GaN in the NaCl (B1) structure containing 4.17% beryllium and 4.17% germanium on the metal sites, unstressed, disorder represented by a single Ga44Be2Ge2N48 quasirandom cell by DFT (r2SCAN) (remark: the same calculation in r2SCAN+rVV10 missed its lab check) → energy relative to the wurtzite phase 940.6 meV per formula unit
rock salt ZnO with Na on 16.7% of the cation sites and In on 16.7% of the cation sites, stress-free, one quasi-random Zn32Na8In8O48 cell by DFT (r2SCAN) (remark: the same calculation in r2SCAN+rVV10 missed its lab check) → energy relative to the wurtzite phase -3.9 meV per formula unit